* triclinic PSe4Y (No. 2): r2SCAN+rVV10 volume 27.0 Å³ per atom
* (012) triclinic BH2NO surface (No. 2): r2SCAN+rVV10 surface energy 0.21 J/m2
* orthorhombic AlNi2Pd2Pr (No. 65): r2SCAN r2SCAN plasma frequency 3.91 eV, r2SCAN resistivity of a square wire of width 8 nm at room temperature 26.3 micro-ohm cm, r2SCAN electron-phonon resistivity at 77 K in the Ziman approximation 2.36 micro-ohm cm, r2SCAN Drude scattering time τ at room temperature 23.3 fs, r2SCAN relative temperature coefficient of the electron-phonon resistivity, d(ln ρ)/dT, at room temperature 0.359 % per K, r2SCAN electrical resistivity anisotropy ratio (max/min) 1.82
* Ca2RhVO6 (P21/c): r2SCAN+U G-modulus 89 GPa, E-modulus 232 GPa
* orthorhombic Cd3Na2O6Sn (No. 70): HSE06 theoretical band gap 2.25 eV
* trigonal SiTe (No. 164): r2SCAN+D4 formation energy 0.34 eV per atom
* triclinic Be2Br3CsI3Li (No. 1): G0W0@r2SCAN lowest direct r2SCAN+G0W0 bandgap 6.56 eV, G₀W₀/r²SCAN gap difference E_g(direct) − E_g(fundamental) 0.00 eV
* hexagonal IrRe7 (No. 194): r2SCAN G-modulus 209 GPa, E-modulus 533 GPa
* orthorhombic Ba2HfSe2Te2 (No. 55): r2SCAN+rVV10 bulk modulus B 41 GPa
* orthorhombic BeO3Si (No. 72), temperature: 300, grain: 20: Boltzmann equation in PET-MAD, on a structure that the potential relaxed and DFT didn't average κ_L at room temperature (MLIP, BTE) 26.04 W/mK, maximum directional lattice thermal conductivity κ_lat at room temperature (BTE with MLIP force constants) 30.59 W/mK, LTC in the most thermally resistive direction at room temperature from the phonon Boltzmann equation with MLIP force constants 22.26 W/mK, κ_L anisotropy (max/min) at room temperature from the phonon BTE with an ML potential 1.37, Tr(κ_L)/3 of the isotope-pure crystal at room temperature from the phonon Boltzmann equation with an ML interatomic potential 26.14 W/mK, average fractional linewidth Γ/ω at room temperature from the phonon BTE with an ML potential 0.85 %
* Pd4BH2 (Cmmm): isotropic Eliashberg theory in PBEsol isotropic Eliashberg T_c 0.2 K
* rhombohedral Rb3Re4Te10Tl (No. 146): r2SCAN+rVV10 formation energy -0.46 eV per atom